DFT results

formula; case; theory; remark; result
freestanding (110)-oriented ZrO2 thin film 8 cation layers thick, cut from the ferroelectric orthorhombic Pca2_1 phase; c-axis polarization, 3 HF added to each side of the slab, in-plane cell area 37 Å²; r2SCAN+rVV10; not checked against measurements; "polar displacement at the film center normalized to the bulk value (along the bulk polar direction) 92 %; magnitude of the in-plane cation–anion polar displacement at the film center 0.267 Å; size of the out-of-plane polar shift between the cation and anion sublattices in the middle of the film 0.000 Å"
freestanding (011)-oriented Hf0.5Zr0.5O2 thin film 8 cation layers thick, cut from the ferroelectric orthorhombic Pca2_1 phase; polar axis c, Hf and Zr in alternate planes, at +1.5% biaxial strain, with 1 × (OH⁻ added on the positive face and H⁺ added on the negative face) per 39 Å² cell; r2SCAN+rVV10; not checked against measurements; "polar displacement at the film center normalized to the bulk value (along the bulk polar direction) 110 %; magnitude of the in-plane cation–anion polar displacement at the film center 0.218 Å; u_cation − u_anion at the slab center, projected on the normal pointing to the positive face 0.211 Å"